Compound, Method, Remark, Electronic reaction energy [eV], Reaction free energy with each gas at 1 bar (200 °C) [eV], Reaction free energy with each gas at 1 bar (300 °C) [eV], Reaction free energy with each gas at 1 bar (400 °C) [eV]
reaction TiCpCl3(g) + 17 AlH(CH3)2(g) → TiAl(s) + 13 Al(CH3)3(g) + 3 AlCl(g) + 7/2 H2(g), RPBE//rev-vdW-DF2, "this method missed its lab check, putting depositions too far uphill", -5.39, -4.75, -4.82, -4.86